Computed values

At the DFT (r2SCAN) level, Pd$_4$Pt$_2$Au (C2/m) shows a bulk modulus B of 195 GPa.
At the DFT (r2SCAN) level, YRuB$_4$ (Pbam) shows a bulk modulus B of 231 GPa.
According to DFT (r2SCAN), CaAg$_5$In (I-4m2) has a bulk modulus B of 77 GPa.
At the DFT (r2SCAN) level, Ti$_2$Mo$_5$ (R-3m) shows a bulk modulus B of 220 GPa.
According to DFT (r2SCAN), TiTaSn$_4$ (I4/mcm) has a bulk modulus B of 97 GPa.
According to DFT (r2SCAN), Rh$_2$TiSi (I4/mmm) has a bulk modulus B of 237 GPa.
At the DFT (r2SCAN) level, La$_4$CuAg$_3$ (P4/mmm) shows a bulk modulus B of 54 GPa.
According to DFT (r2SCAN), LiGdCl4 (I41/a) has a bulk modulus B of 42 GPa.
At the DFT (r2SCAN) level, Mg$_4$Pt$_2$Ag$_3$ (C2/m) shows a bulk modulus B of 95 GPa.
At the DFT (r2SCAN) level, Cu$_2$F$_3$ (Imm2) shows a bulk modulus B of 38 GPa.
According to r²SCAN+rVV10, BiMnSn$_2$Se$_5$ (Cmc2$_1$) has a bulk modulus B of 23 GPa.
Experimentally, Mg (P63/mmc) has a bulk modulus of 35.4 GPa (isothermal). According to DFT (r2SCAN), Mg (R-3m) has a bulk modulus B of 39 GPa.